According to r2SCAN+rVV10 and r2SCAN, BN (boron nitride) (space group P6̄m2) has a maximum TSM electromechanical coupling k² of 0.6 %, a largest effective transverse piezoelectric coefficient of a clamped film of 0.43 C/m² and an energy harvesting figure of merit in the optimum orientation of 3.3 GPa.
At the r2SCAN level, La2CuAlS5 (space group Cmc21) shows a maximum TSM electromechanical coupling k² of 3.1 %, a largest effective transverse piezoelectric coefficient of a clamped film of 0.85 C/m² and an energy harvesting figure of merit in the optimum orientation of 3.6 GPa.